Relaxed structures from a DFT study of these cases:
- an N vacancy with added 2 H near the interface of Si3N4 on the polar faces of Al0.25Ga0.75N
- an N vacancy near the interface of Si3N4 on the polar faces of Al0.25Ga0.75N

They can include metastable forms and reference structures, such as a clean host or a free molecule. Learned potentials proposed many of the starting structures, and made any amorphous part.

A periodic cell (Al20Ga55H23N145Si50, net moment 1 μB), relaxed in HSE06:
293
Lattice="11.4786 0 0 -0.4415 11.4701 0 -0.3003 -0.2072 23.7841" pbc="T T T"
H 7.297 10.322 0.018
N 10.2 1.2 0.472
N 0.04 6.631 0.538
N 9.176 4.409 0.678
N 6.994 1.981 0.795
N 3.834 2.715 0.832
N 0.752 3.522 0.837
N 6.092 5.027 0.763
N 2.126 8.9 0.842
N 10.565 9.682 0.825
N 4.308 11.076 0.771
N 8.308 7.374 0.917
N 5.247 8.043 0.91
N 1.64 0.416 0.952
N 3.103 5.807 0.958
N 7.474 10.422 1.005
Ga 8.745 2.498 1.242
Ga 10.142 7.86 1.334
Al 9.254 10.97 1.318
Ga 6.541 0.277 1.422
Ga 3.365 0.894 1.435
Al 0.408 1.677 1.355
Ga 5.69 3.191 1.395
Ga 10.954 4.872 1.394
Ga 7.836 5.575 1.439
Al 4.766 6.269 1.45
Ga 1.791 7.052 1.372
Al 0.842 10.191 1.42
Ga 2.582 4.095 1.455
Ga 6.99 8.633 1.542
Ga 3.904 9.329 1.493
N 8.796 2.516 3.249
N 9.232 10.94 3.233
N 0.362 1.756 3.269
N 10.969 4.847 3.305
N 10.107 7.843 3.292
N 0.865 10.078 3.326
N 6.531 0.208 3.368
N 3.498 0.956 3.381
N 5.666 3.323 3.353
N 2.581 4.054 3.4
N 7.83 5.549 3.361
N 4.832 6.33 3.368
N 1.738 7.114 3.367
N 6.952 8.616 3.449
N 3.902 9.323 3.416
Ga 1.691 0.448 3.916
Ga 10.102 1.244 3.94
Ga 7.002 2.015 3.927
Ga 9.206 4.287 3.944
Al 3.048 5.829 3.913
Ga 10.551 9.65 3.929
Ga 3.909 2.756 3.987
Ga 0.809 3.52 3.959
Al 6.093 5.057 3.97
Ga -0.028 6.609 3.987
Ga 8.335 7.344 3.974
Al 5.219 8.08 4.01
Al 2.144 8.857 3.991
Ga 7.457 10.438 3.966
Ga 4.349 11.145 4.033
N 3.01 5.841 5.838
N 1.7 0.463 5.888
N 10.103 1.231 5.891
N 6.994 1.962 5.899
N 3.904 2.752 5.929
N 0.784 3.541 5.911
N 9.257 4.3 5.891
N 6.115 5.044 5.854
N -0.022 6.559 5.934
N 8.341 7.364 5.909
N 5.195 8.13 5.887
N 2.171 8.857 5.889
N 10.541 9.655 5.878
N 7.427 10.461 5.915
N 4.375 11.133 5.982
Al 6.553 0.218 6.529
Ga 8.768 2.502 6.511
Ga 5.676 3.263 6.534
Ga 2.576 4.053 6.516
Al 10.99 4.797 6.507
Ga 7.881 5.559 6.491
Ga 4.782 6.32 6.511
Al 1.737 7.096 6.474
Ga 10.121 7.876 6.525
Ga 6.978 8.65 6.494
Al 3.9 9.368 6.519
Ga 0.838 10.148 6.544
Ga 9.215 10.921 6.54
Ga 3.458 0.967 6.562
Ga 0.391 1.738 6.555
N 6.54 0.226 8.434
N 11.001 4.777 8.395
N 7.84 5.556 8.425
N 1.755 7.099 8.356
N 6.945 8.637 8.434
N 3.927 9.335 8.408
N 3.429 1.004 8.525
N 0.423 1.699 8.527
N 8.764 2.508 8.454
N 5.641 3.291 8.495
N 2.62 4.008 8.476
N 4.841 6.315 8.469
N 10.121 7.908 8.465
N 0.854 10.191 8.516
N 9.213 10.921 8.491
Ga 9.214 4.317 9.02
Ga -0.009 6.589 8.984
Ga 8.318 7.373 8.993
Al 5.225 8.092 9.019
Ga 10.093 1.242 9.11
Ga 6.99 2.005 9.095
Al 3.907 2.761 9.1
Ga 0.853 3.515 9.125
Al 6.123 5.04 9.054
Ga 3.035 5.814 9.085
Ga 2.16 8.855 9.102
Ga 7.428 10.414 9.078
Ga 4.316 11.137 9.061
Al 1.723 0.453 9.168
Ga 10.563 9.696 9.182
N 9.221 4.337 10.949
N 0.063 6.593 10.884
N 8.329 7.417 10.89
N 5.196 8.087 10.904
N 3.917 2.767 11.002
N 6.161 5.011 10.957
N 2.998 5.83 11.031
N 7.423 10.424 11.043
N 4.269 11.051 11.005
N 1.696 0.451 11.097
N 10.067 1.318 11.057
N 7.05 1.992 11.069
N 0.836 3.486 11.124
N 2.179 8.805 11.075
N 10.556 9.778 11.197
Ga 11.004 4.874 11.509
Ga 7.903 5.665 11.548
Ga 6.467 0.178 11.596
Al 0.359 1.707 11.646
Al 8.794 2.612 11.586
Ga 5.682 3.239 11.626
Ga 4.803 6.272 11.559
Ga 10.146 7.866 11.592
Ga 6.961 8.611 11.55
Al 3.922 9.268 11.594
Ga 3.484 0.971 11.699
Al 1.704 7.058 11.671
Ga 9.126 11.038 11.731
Ga 2.614 4.054 11.778
Ga 0.932 10.106 11.854
H 0.229 1.519 13.227
H 3.739 1.134 13.293
H 9.139 8.57 13.268
N 6.081 0.029 13.428
N 8.918 3.036 13.395
N 8.253 5.958 13.445
N 6.79 8.324 13.441
N 10.863 5.232 13.456
N 4.996 6.085 13.467
N 1.543 7.08 13.572
N 4.015 8.708 13.567
N 5.56 3.143 13.727
N 2.938 4.248 13.666
N 8.998 0.058 13.798
N 1.515 9.797 13.824
H 0.021 4.532 13.873
Si 9.202 4.663 13.935
H 10.532 7.868 13.944
H 4.272 9.636 13.94
H 6.53 3.38 13.955
Si 8.25 7.601 13.963
Si 5.388 7.61 14.064
Si 4.534 4.634 14.22
Si -0.02 6.776 14.206
H 0.439 2.651 14.312
Si 2.397 8.359 14.329
H 9.3 11.048 14.348
Si 5.57 1.356 14.444
Si 6.942 11.225 14.494
Si 8.81 1.781 14.559
N 0.547 3.389 15.019
N 7.234 1.422 15.144
Si 2.173 3.887 15.137
Si 0.876 10.603 15.116
N 1.51 0.805 15.382
N 10.651 10.656 15.534
N 9.22 4.378 15.596
N 3.369 2.73 15.717
N 8.484 7.911 15.683
N 4.643 0.465 15.775
N 10.075 1.858 15.761
N 5.674 7.663 15.77
N 6.583 10.199 15.792
N -0.338 6.726 15.931
Si 10.605 3.471 16.029
N 4.7 4.823 15.952
N 2.803 8.056 16.029
Si -0.123 0.819 16.131
Si 3.01 1.172 16.153
H 9.082 5.152 16.23
N 1.95 5.229 16.278
Si 7.027 8.608 16.291
Si 9.824 7.57 16.733
Si 4.367 7.938 16.778
N 1.269 10.031 16.756
Si 5.259 10.873 16.785
H 6.406 2.044 16.927
Si 4.531 3.334 16.85
Si 3.45 5.387 17.066
Si 0.508 5.701 17.069
Si -0.382 10.209 17.155
N 4.233 9.587 17.4
N 11.06 4.181 17.494
Si 2.496 9.171 17.455
N 5.685 2.35 17.585
H 6.804 6.051 17.694
N 2.574 1.357 17.796
N 10.304 8.905 17.785
N -0.168 0.324 17.856
N 9.394 6.433 17.934
N 6.842 0.123 18.04
N 4.054 6.697 17.965
N 7.076 8.77 18.006
N 3.502 4.001 18.072
H 2.008 0.628 18.199
H 8.721 2.134 18.543
N 0.608 6.723 18.478
Si 7.925 5.994 18.647
Si 7.364 10.361 18.733
Si 2.671 2.73 18.805
Si 10.048 3.875 18.927
Si 5.902 1.28 19.018
N 9.623 2.199 19.003
N 8.348 4.432 19.2
Si 10.557 6.503 19.233
N 2.101 8.843 19.192
Si 10.353 0.68 19.285
N 8.975 10.662 19.354
Si 10.107 9.289 19.485
Si 6.496 8.125 19.571
Si 4.27 6.278 19.686
N 4.978 -0.063 19.817
N 1.298 3.033 19.832
Si 1.602 7.265 19.814
N 10.916 4.969 19.946
N 3.811 2.292 19.987
N 5.421 4.906 20.036
N 2.565 5.862 20.148
N 7.495 6.862 20.098
N 4.891 7.927 20.127
N 6.394 2.487 20.229
N 9.894 7.768 20.171
N 6.636 9.753 20.171
Si 7.099 4.059 20.299
N 2.134 0.319 20.364
N -0.031 9.888 20.436
Si 1.714 10.063 20.428
Si 1.119 4.658 20.478
Si 4.891 3.366 20.617
Si 3.768 0.73 20.66
Si 4.781 9.742 20.655
Si 1.125 1.599 20.911
N 10.986 0.932 21.002
H -0.392 10.699 20.953
Si 8.688 7.371 21.322
N 0.694 7.368 21.42
H 0.145 8.224 21.363
N 3.138 9.89 21.521
Si 7.26 10.089 21.769
N 8.373 0.273 22.02
N 7.346 4.325 22.035
N 0.767 4.829 22.189
N 9.541 6.03 22.218
N 8.196 8.739 22.175
H 7.567 0.823 22.335
N 4.064 0.939 22.335
N 4.505 3.642 22.271
N 5.53 10.148 22.256
Si 9.809 1.252 22.38
N 1.664 2.297 22.398
N 10.106 3.032 22.383
H 5.459 6.138 22.393
Si -0.172 6.239 22.503
Si 8.956 4.404 22.69
Si 5.761 4.749 22.793
Si 4.051 10.828 22.808
Si 3.419 2.412 22.897
Si 0.365 3.347 22.899
H 1.894 8.681 23.606
H 10.217 9.458 23.587
H 7.955 7.331 23.693
H 4.977 7.888 23.676

A periodic cell (Al20Ga55H23N145Si50, charge -1), relaxed in HSE06:
293
Lattice="11.4786 0 0 -0.4415 11.4701 0 -0.3003 -0.2072 23.7841" pbc="T T T"
H 7.26 10.333 0.008
N 10.199 1.198 0.471
N 0.04 6.625 0.537
N 9.179 4.405 0.676
N 6.99 1.979 0.794
N 3.835 2.71 0.829
N 0.755 3.516 0.834
N 6.092 5.026 0.761
N 2.116 8.899 0.841
N 10.556 9.679 0.821
N 4.311 11.067 0.762
N 3.096 5.804 0.95
N 8.3 7.371 0.91
N 5.236 8.038 0.907
N 1.632 0.413 0.95
N 7.463 10.42 0.993
Ga 8.741 2.497 1.242
Ga 10.135 7.855 1.331
Al 9.243 10.968 1.312
Ga 6.535 0.277 1.425
Ga 3.361 0.888 1.429
Al 0.403 1.676 1.359
Ga 5.687 3.19 1.396
Ga 10.954 4.867 1.394
Ga 7.834 5.572 1.438
Ga 1.786 7.048 1.376
Al 0.83 10.188 1.421
Ga 2.58 4.093 1.456
Al 4.758 6.265 1.45
Ga 6.98 8.631 1.535
Ga 3.892 9.327 1.492
N 8.778 2.521 3.247
N 9.21 10.941 3.225
N 0.345 1.76 3.27
N 10.952 4.849 3.303
N 10.085 7.842 3.288
N 0.844 10.078 3.325
N 6.51 0.211 3.367
N 3.479 0.957 3.375
N 5.647 3.324 3.35
N 2.561 4.061 3.402
N 7.811 5.548 3.36
N 4.807 6.332 3.37
N 1.718 7.116 3.365
N 6.928 8.618 3.441
N 3.877 9.325 3.414
Ga 1.671 0.449 3.919
Ga 10.082 1.246 3.938
Ga 6.984 2.019 3.931
Al 3.021 5.836 3.931
Ga 10.528 9.651 3.93
Ga 3.888 2.758 3.987
Ga 0.788 3.527 3.97
Ga 9.191 4.291 3.951
Al 6.07 5.06 3.971
Ga -0.047 6.611 3.993
Ga 8.309 7.346 3.973
Al 5.193 8.084 4.012
Al 2.118 8.857 4.001
Ga 7.435 10.44 3.966
Ga 4.327 11.146 4.035
N 1.666 0.469 5.885
N 10.071 1.237 5.883
N 6.964 1.968 5.898
N 3.868 2.76 5.923
N 0.747 3.56 5.919
N 9.232 4.309 5.897
N 6.073 5.049 5.851
N 2.964 5.86 5.856
N -0.056 6.569 5.934
N 8.297 7.366 5.902
N 5.154 8.14 5.887
N 2.13 8.859 5.898
N 10.503 9.657 5.873
N 7.393 10.467 5.909
N 4.341 11.136 5.98
Al 6.519 0.223 6.534
Ga 8.74 2.507 6.518
Ga 5.641 3.266 6.536
Ga 2.543 4.064 6.527
Al 10.958 4.823 6.539
Ga 7.842 5.558 6.49
Ga 4.743 6.331 6.519
Al 1.683 7.11 6.521
Ga 10.08 7.873 6.524
Ga 6.937 8.658 6.498
Al 3.854 9.375 6.533
Ga 9.181 10.927 6.541
Ga 3.425 0.973 6.564
Ga 0.356 1.751 6.556
Ga 0.797 10.154 6.559
N 6.5 0.234 8.433
N 10.959 4.831 8.435
N 7.782 5.543 8.413
N 1.665 7.123 8.418
N 10.043 7.899 8.444
N 6.885 8.65 8.43
N 3.861 9.348 8.419
N 3.39 1.015 8.513
N 0.38 1.73 8.512
N 8.732 2.514 8.456
N 5.597 3.292 8.488
N 2.581 4.028 8.478
N 4.785 6.33 8.472
N 0.786 10.208 8.516
N 9.171 10.933 8.479
Ga 9.17 4.325 9.035
Ga 8.247 7.362 8.979
Al 5.162 8.111 9.03
Ga 10.064 1.244 9.119
Ga 6.955 2.013 9.097
Al 3.86 2.77 9.104
Ga 0.809 3.545 9.133
Al 6.063 5.043 9.052
Ga 2.974 5.838 9.102
Ga -0.105 6.65 9.104
Ga 7.394 10.426 9.086
Ga 4.272 11.147 9.073
Al 1.675 0.475 9.159
Ga 2.088 8.897 9.172
Ga 10.49 9.666 9.181
N 6.074 5.004 10.945
N 8.188 7.36 10.853
N 5.115 8.111 10.911
N 1.66 0.523 11.041
N 3.87 2.785 10.999
N 9.175 4.334 10.959
N 2.914 5.874 11.042
N 7.397 10.435 11.041
N 4.236 11.07 11.012
N 10.054 1.317 11.063
N 7.022 2.002 11.067
N 0.789 3.556 11.107
N -0.118 6.729 11.057
N 2.079 8.886 11.14
N 10.424 9.682 11.121
Ga 10.945 4.916 11.544
Ga 6.892 8.623 11.525
Ga 6.441 0.182 11.59
Al 8.777 2.602 11.594
Ga 5.634 3.233 11.621
Ga 7.812 5.618 11.564
Ga 4.735 6.293 11.566
Al 3.844 9.299 11.636
Ga 3.427 0.981 11.694
Al 0.344 1.752 11.656
Al 1.634 7.134 11.713
Ga 2.573 4.084 11.786
Ga 9.844 7.946 11.759
Ga 9.146 11.027 11.753
Ga 0.72 10.259 11.988
H -0.266 11.076 13.044
H 0.286 1.822 13.227
H 3.69 1.122 13.278
N 6.102 0.04 13.43
N 8.949 3.003 13.405
N 6.899 8.322 13.415
N 10.84 5.274 13.493
N 8.13 5.837 13.469
N 5.02 6.086 13.461
N 1.662 7.014 13.617
N 4.116 8.679 13.593
N 5.581 3.131 13.726
N 2.969 4.236 13.669
N 9.023 0.04 13.803
Si 8.41 7.55 13.775
H 6.557 3.376 13.922
H -0.004 4.561 13.899
H 10.818 7.968 13.912
N 1.697 9.727 13.932
Si 9.176 4.632 13.954
H 4.342 9.612 13.968
Si 5.498 7.594 14.053
Si 4.565 4.632 14.213
H 0.462 2.708 14.282
Si 0.101 6.772 14.253
H 9.336 11.018 14.323
Si 2.515 8.304 14.38
Si 5.615 1.358 14.461
Si 6.971 11.217 14.48
Si 8.854 1.755 14.567
N 0.578 3.415 15.031
Si 2.209 3.88 15.144
Si 0.933 10.567 15.104
N 7.273 1.409 15.154
N 1.548 0.783 15.377
N 9.243 4.346 15.617
N 8.616 7.944 15.564
N 10.711 10.614 15.57
N 3.404 2.714 15.721
N 4.69 0.457 15.787
N 10.124 1.834 15.764
N 5.775 7.633 15.765
N 6.633 10.184 15.774
N 4.738 4.809 15.948
N -0.274 6.717 15.948
Si 10.642 3.454 16.034
Si -0.075 0.784 16.123
Si 3.043 1.151 16.15
N 2.899 7.987 16.08
H 9.11 5.128 16.243
Si 7.137 8.594 16.223
N 1.998 5.212 16.302
Si 9.88 7.579 16.703
Si 4.568 3.32 16.846
Si 4.475 7.909 16.793
N 1.355 10.03 16.789
Si 5.315 10.853 16.774
H 6.447 2.035 16.918
Si 3.505 5.384 17.07
Si 0.553 5.679 17.081
Si -0.293 10.194 17.179
N 4.315 9.56 17.407
N -0.386 4.168 17.502
Si 2.573 9.138 17.455
N 5.733 2.345 17.584
H 6.843 6.029 17.676
N 2.616 1.35 17.797
N 10.373 8.888 17.791
N -0.111 0.315 17.869
N 9.429 6.438 17.909
N 6.896 0.111 18.03
N 4.154 6.666 17.982
N 7.163 8.752 17.966
N 3.551 3.991 18.078
H 2.05 0.619 18.198
H 8.769 2.115 18.522
N 0.652 6.699 18.492
Si 7.966 5.984 18.625
Si 7.422 10.344 18.71
Si 2.707 2.724 18.8
Si 10.082 3.861 18.929
Si 5.955 1.266 19.006
N 9.657 2.184 19.009
N 8.382 4.424 19.195
Si 10.588 6.495 19.218
N 2.16 8.818 19.201
Si 10.398 0.667 19.279
N 9.022 10.647 19.352
Si 6.543 8.116 19.537
Si 10.152 9.273 19.478
Si 4.321 6.265 19.694
N 5.019 -0.067 19.81
N 1.328 3.024 19.829
Si 1.643 7.25 19.822
N 10.941 4.963 19.948
N 3.831 2.289 19.998
N 5.461 4.892 20.051
N 7.531 6.849 20.078
N 4.944 7.92 20.124
N 6.677 9.741 20.145
N 6.428 2.475 20.226
N 2.61 5.851 20.156
N 9.93 7.754 20.168
Si 7.128 4.054 20.292
N 2.171 0.305 20.364
N 0.013 9.871 20.434
Si 1.758 10.048 20.419
Si 1.146 4.649 20.475
Si 4.925 3.35 20.619
Si 4.824 9.731 20.64
Si 3.804 0.723 20.652
Si 1.158 1.588 20.906
N 11.02 0.921 21.005
H -0.347 10.681 20.951
Si 8.716 7.357 21.308
N 0.728 7.356 21.43
H 0.183 8.215 21.368
N 3.181 9.88 21.513
Si 7.296 10.075 21.75
N 8.404 0.26 22.006
N 7.366 4.318 22.034
N 0.789 4.818 22.188
N 9.561 6.018 22.213
N 8.225 8.724 22.164
N 5.569 10.146 22.242
H 7.593 0.806 22.313
N 4.093 0.932 22.332
N 4.531 3.63 22.272
Si 9.833 1.244 22.373
N 1.686 2.288 22.396
N 10.123 3.024 22.381
H 5.478 6.133 22.39
Si -0.153 6.229 22.5
Si 8.973 4.396 22.689
Si 5.778 4.744 22.789
Si 4.082 10.819 22.797
Si 3.439 2.403 22.892
Si 0.383 3.337 22.895
H 1.881 8.676 23.605
H 10.205 9.451 23.584
H 7.951 7.328 23.685
H 4.962 7.879 23.672

A periodic cell (Al20Ga55H23N145Si50, charge -1), relaxed in HSE06:
293
Lattice="11.4786 0 0 -0.4415 11.4701 0 -0.3003 -0.2072 23.7841" pbc="T T T"
H 7.257 10.332 0.008
N 10.2 1.196 0.469
N 0.042 6.625 0.537
N 9.181 4.404 0.676
N 6.989 1.978 0.792
N 3.835 2.708 0.831
N 0.756 3.515 0.835
N 6.093 5.024 0.763
N 2.115 8.898 0.843
N 10.555 9.677 0.822
N 4.312 11.064 0.761
N 1.632 0.412 0.948
N 3.096 5.803 0.948
N 8.3 7.371 0.911
N 5.235 8.037 0.908
N 7.463 10.419 0.992
Ga 8.739 2.497 1.244
Ga 10.135 7.855 1.335
Al 9.242 10.966 1.313
Ga 6.535 0.276 1.427
Ga 3.359 0.886 1.431
Al 0.403 1.674 1.361
Ga 5.688 3.189 1.399
Ga 10.956 4.866 1.397
Ga 7.835 5.571 1.442
Ga 1.787 7.048 1.381
Al 0.829 10.188 1.423
Ga 2.581 4.093 1.459
Al 4.757 6.264 1.453
Ga 6.979 8.63 1.537
Ga 3.891 9.325 1.495
N 8.775 2.522 3.247
N 9.207 10.942 3.225
N 0.342 1.761 3.27
N 10.949 4.851 3.305
N 10.083 7.843 3.29
N 0.84 10.079 3.326
N 6.507 0.212 3.367
N 3.475 0.958 3.376
N 5.646 3.325 3.352
N 2.559 4.062 3.403
N 7.809 5.55 3.362
N 4.804 6.333 3.372
N 1.716 7.116 3.367
N 6.925 8.618 3.442
N 3.874 9.325 3.416
Ga 1.668 0.449 3.924
Ga 10.078 1.247 3.94
Ga 6.981 2.019 3.935
Al 3.019 5.837 3.937
Ga 10.524 9.652 3.933
Ga 3.885 2.759 3.99
Ga 0.785 3.528 3.972
Ga 9.188 4.291 3.956
Al 6.067 5.06 3.975
Ga -0.051 6.613 3.998
Ga 8.307 7.347 3.979
Al 5.191 8.085 4.016
Al 2.115 8.858 4.005
Ga 7.432 10.44 3.97
Ga 4.325 11.147 4.038
N 1.659 0.471 5.888
N 10.063 1.239 5.882
N 6.958 1.97 5.899
N 3.863 2.763 5.924
N 0.741 3.565 5.92
N 9.227 4.311 5.9
N 6.069 5.051 5.854
N 2.959 5.863 5.859
N -0.062 6.574 5.939
N 8.293 7.369 5.907
N 5.149 8.142 5.89
N 2.124 8.862 5.901
N 10.496 9.66 5.875
N 7.386 10.469 5.911
N 4.336 11.138 5.98
Al 6.513 0.225 6.54
Ga 8.734 2.509 6.524
Ga 5.636 3.268 6.541
Ga 2.538 4.066 6.531
Al 10.952 4.827 6.543
Ga 7.837 5.561 6.495
Ga 4.739 6.333 6.524
Al 1.678 7.113 6.527
Ga 10.074 7.88 6.535
Ga 6.932 8.661 6.505
Al 3.849 9.377 6.537
Ga 9.174 10.931 6.546
Ga 3.421 0.975 6.565
Ga 0.347 1.755 6.556
Ga 0.788 10.156 6.563
N 6.49 0.238 8.435
N 10.951 4.838 8.439
N 7.776 5.547 8.418
N 1.66 7.127 8.423
N 6.878 8.653 8.435
N 3.853 9.351 8.422
N 3.383 1.019 8.51
N 0.367 1.738 8.507
N 8.723 2.517 8.459
N 5.59 3.295 8.491
N 2.575 4.031 8.481
N 4.779 6.332 8.476
N 10.037 7.912 8.457
N 0.772 10.209 8.52
N 9.158 10.938 8.48
Ga 9.163 4.326 9.041
Ga 8.24 7.367 8.986
Al 5.155 8.114 9.037
Al 1.662 0.484 9.144
Ga 10.053 1.244 9.132
Ga 6.948 2.013 9.106
Al 3.853 2.772 9.108
Ga 0.8 3.551 9.134
Al 6.058 5.045 9.057
Ga 2.97 5.841 9.108
Ga -0.111 6.658 9.11
Ga 7.383 10.432 9.101
Ga 4.264 11.151 9.081
Ga 2.081 8.903 9.172
Ga 10.47 9.684 9.204
N 6.07 5.004 10.95
N 8.186 7.364 10.861
N 5.105 8.111 10.917
N 1.633 0.53 11.015
N 3.861 2.786 11.002
N 9.169 4.336 10.963
N 2.91 5.878 11.048
N 7.374 10.437 11.044
N 4.218 11.074 11.016
N 10.047 1.319 11.065
N 7.014 2.003 11.074
N 0.784 3.567 11.111
N -0.121 6.739 11.064
N 2.067 8.894 11.146
N 10.398 9.717 11.151
Ga 10.936 4.924 11.547
Ga 6.885 8.628 11.527
Ga 6.425 0.185 11.612
Al 0.33 1.765 11.638
Al 8.774 2.597 11.604
Ga 5.627 3.229 11.625
Ga 7.809 5.619 11.569
Ga 4.734 6.292 11.572
Al 3.838 9.305 11.65
Ga 3.399 0.978 11.697
Al 1.632 7.136 11.721
Ga 2.571 4.085 11.789
Ga 9.845 7.96 11.76
Ga 0.711 10.269 11.926
Ga 9.093 11.052 11.853
H 0.305 1.782 13.218
H -0.104 11.002 13.151
H 3.558 1.102 13.272
N 6.052 0.026 13.446
N 8.976 2.998 13.409
N 6.917 8.31 13.418
N 10.845 5.278 13.501
N 8.138 5.831 13.476
N 5.034 6.067 13.465
N 1.676 6.999 13.627
N 4.151 8.643 13.603
N 8.982 0.06 13.721
N 5.583 3.118 13.741
N 2.972 4.23 13.675
Si 8.426 7.542 13.768
H 6.561 3.367 13.926
H 0.004 4.564 13.893
H 10.848 7.983 13.925
Si 9.178 4.62 13.961
H 4.369 9.581 13.971
N 1.813 9.702 13.957
Si 5.526 7.569 14.058
Si 4.572 4.617 14.216
H 0.464 2.704 14.272
Si 0.114 6.77 14.257
Si 2.564 8.261 14.397
Si 7.002 11.207 14.424
Si 5.668 1.351 14.49
Si 8.886 1.668 14.495
N 0.582 3.394 15.037
H 9.92 10.424 15.009
Si 2.212 3.875 15.147
Si 1.011 10.56 15.057
N 7.301 1.394 15.161
N 1.568 0.758 15.402
N 9.244 4.348 15.625
N 8.645 7.968 15.56
N 10.755 10.608 15.563
N 3.402 2.715 15.734
N 4.708 0.467 15.808
N 10.136 1.812 15.752
N 5.803 7.615 15.773
N 6.646 10.184 15.753
Si 10.631 3.441 16.026
N 4.74 4.809 15.951
N -0.267 6.711 15.953
Si -0.032 0.835 16.139
N 2.923 7.947 16.1
Si 3.077 1.151 16.164
H 9.134 5.135 16.248
Si 7.149 8.604 16.213
N 2 5.201 16.309
Si 9.886 7.561 16.704
Si 4.505 7.896 16.805
N 1.36 10.009 16.765
Si 5.34 10.85 16.758
H 6.461 2.043 16.918
Si 4.577 3.323 16.853
Si 3.509 5.386 17.072
Si 0.555 5.665 17.084
Si -0.252 10.178 17.221
Si 2.592 9.123 17.442
N 4.328 9.556 17.393
N -0.386 4.155 17.498
N 5.748 2.353 17.588
H 6.848 6.02 17.676
N 2.625 1.35 17.803
N 10.371 8.889 17.784
N -0.096 0.304 17.854
N 9.432 6.432 17.914
N 6.907 0.109 18.028
N 4.176 6.656 17.993
N 7.173 8.753 17.962
N 3.559 3.994 18.084
H 2.121 0.598 18.242
H 8.806 2.096 18.452
N 0.652 6.694 18.493
Si 7.967 5.974 18.628
Si 7.426 10.343 18.707
Si 2.716 2.729 18.805
Si 10.085 3.853 18.925
Si 5.967 1.263 19.002
N 9.665 2.171 18.99
N 8.388 4.416 19.199
Si 10.591 6.485 19.223
N 2.164 8.816 19.189
Si 10.404 0.663 19.281
N 9.032 10.645 19.345
Si 6.551 8.115 19.534
Si 10.149 9.266 19.482
Si 4.332 6.258 19.701
N 5.025 -0.069 19.806
N 1.333 3.023 19.829
Si 1.648 7.246 19.82
N 10.945 4.952 19.947
N 3.833 2.288 20.005
N 5.47 4.886 20.059
N 7.536 6.846 20.077
N 4.952 7.92 20.127
N 6.686 9.74 20.144
N 6.433 2.467 20.231
N 2.615 5.85 20.157
N 9.934 7.749 20.168
Si 7.134 4.045 20.296
N 2.177 0.301 20.362
N 0.02 9.872 20.415
Si 1.768 10.043 20.415
Si 1.151 4.646 20.477
Si 4.932 3.344 20.625
Si 4.831 9.729 20.639
Si 3.812 0.72 20.653
Si 1.166 1.587 20.906
H -0.339 10.681 20.934
N 11.027 0.92 20.998
Si 8.719 7.352 21.309
N 0.731 7.355 21.427
H 0.183 8.211 21.365
N 3.186 9.876 21.51
Si 7.3 10.073 21.751
N 8.409 0.258 22.001
N 7.371 4.313 22.037
N 0.792 4.816 22.189
N 9.565 6.015 22.211
N 8.233 8.723 22.16
N 5.573 10.144 22.24
H 7.597 0.806 22.3
N 4.096 0.927 22.333
N 4.536 3.627 22.276
Si 9.835 1.242 22.376
N 1.689 2.286 22.396
N 10.127 3.02 22.378
H 5.487 6.131 22.393
Si -0.149 6.228 22.503
Si 8.976 4.393 22.691
Si 5.782 4.741 22.793
Si 4.086 10.815 22.798
Si 3.443 2.399 22.895
Si 0.386 3.335 22.897
H 1.88 8.674 23.607
H 10.204 9.449 23.585
H 7.951 7.326 23.685
H 4.96 7.876 23.673
